Computed values

Li2Pd2H (P4/mmm)
functional: r²SCAN
formation energy: -0.39 eV per atom

Sc3CdC (Pm-3m)
functional: r²SCAN
formation energy: -0.57 eV per atom